Computed values

VTl5O5 (C2/m, monoclinic) was studied in PBE+U, where its lattice constant a equals 13.88 Å, its lattice parameter b equals 3.823 Å, its lattice constant c equals 8.861 Å and its conventional unit cell angle β equals 111.9 deg.

WLi4O4 (I4/mmm, tetragonal) was studied in MACE-MPA-0 (machine-learned potential), where its average volume per atom equals 11 Å³ per atom.

Within PET-OMAD-S (machine-learned potential), beta-trisilicon tetranitride (P63/m, hexagonal) (+1.5% shear, axes [11-20] and [1-100]) is found to have a strain energy per atom of 0.775 meV/atom and a shearing stress of 1.575 GPa.

Ga2InBiO6 (R3, rhombohedral) was studied in PBE0@PBE, where its computed smallest valence-to-conduction band gap at the same k-point equals 4.301 eV.

cobaltous carbonate (CoCO3) (R-3c, rhombohedral) (uniaxial ε_[0001] = +3%, ε_⊥ = 0) was studied in r2SCAN meta-GGA, where its total magnetic moment per atom equals 0.0 μB/atom.

Within r2SCAN meta-GGA, Hf3CN2 (P6322, hexagonal) (+2.4% (0001) biaxial strain, out-of-plane dimension fixed) is found to have an average nearest-neighbor distance of 2.315 Å, a smallest first-neighbour distance of carbon of 2.314 Å and a d_max from C to its first coordination shell of 2.314 Å.

Within MACE-MPA-0 (machine-learned potential), Al2Ga4N3P3 (Cm, monoclinic) is found to have a lowest ω_opt(Γ) (< 0 if imaginary) of 77.70 cm^-1.

zirconium(IV) silicate (ZrSiO4) (P-4m2, tetragonal) was studied in DFT (PBE), where its computed smallest valence-to-conduction band gap at the same k-point equals 2.450 eV.

Fe2PtNi9 (Cmmm) was studied in DFT (PBEsol), where its lattice constant a equals 5.004 Å, its lattice parameter b equals 15.00 Å, its lattice constant c equals 3.506 Å, its crystal density equals 10.54 g/cm³, its average nearest-neighbor distance equals 2.448 Å and its smallest first-neighbour distance of platinum equals 2.502 Å.

Within MACE-MPA-0 (machine-learned potential), Sc2MgC2 (P-6m2, hexagonal) (under biaxial strain of -1% in the (0001) plane) (remark: without LO-TO splitting) is found to have a top zone-centre optical mode of 598 cm^-1.

Pt8GeSi7 (Pm) (-1.5% biaxial strain in the (010) plane) was studied in r2SCAN meta-GGA, where its lattice constant a equals 5.564 Å, its lattice parameter b equals 3.677 Å, its lattice constant c equals 11.80 Å, its crystal density equals 12.59 g/cm³, its average nearest-neighbor distance equals 2.414 Å and its smallest first-neighbour distance of platinum equals 2.390 Å.

calcite LuBO3 (R-3c) (+2% biaxial strain in the (0001) plane) was studied in r2SCAN meta-GGA, where its lattice constant a equals 5.026 Å, its lattice constant c equals 15.78 Å, its crystal density equals 6.748 g/cm³, its average nearest-neighbor distance equals 1.561 Å, its smallest first-neighbour distance of oxygen equals 1.387 Å and its d_max from O to its first coordination shell equals 1.387 Å. Experiment gives unstrained LuBO3 (calcite, R-3c) a = 4.915, c = 16.212 Å. Experiment gives unstrained LuBO3 (phase not stated) a density of 6.9 g/cm³.

fcc cobalt metal ((001)-layered antiferromagnetic order) was studied in r2SCAN meta-GGA (remark: doubtful: it includes the strain energy of another functional's geometry), where its total energy with respect to the ferromagnetically initialised solution equals 476.0 meV per Co atom.

Within r2SCAN meta-GGA, TiZrSi4 (C2/m, monoclinic) (+1% (010) biaxial strain, out-of-plane dimension fixed) is found to have a mean density of states in a window of roughly ±0.4 eV centred on E_F of 0.285 states/eV per atom, a strain energy per atom of 2.731 meV/atom and a ⟨σ_∥⟩ (tension positive) of 2.935 GPa.

Within PET-OMat-S+D3(BJ) (machine-learned potential), tritin tetranitride (Sn3N4) (P31c, trigonal) is found to have an arithmetic mean of the Voigt and Reuss shear moduli of 42.15 GPa, a Hill-averaged Young's modulus of 110.9 GPa, a C11 of 162.6 GPa, a C12 of 79.15 GPa, a C13 of 64.83 GPa and a C33 of 157.0 GPa. Measurements on Sn3N4 (γ, spinel, Fd-3m) find a shear modulus of 64 GPa (nanoindentation).

Al2AsP (P3m1) (+1.5% biaxial strain in the (10-10) plane) was studied in GFN1-xTB (tight binding) (remark: without LO-TO splitting), where its top zone-centre optical mode equals 375 cm^-1.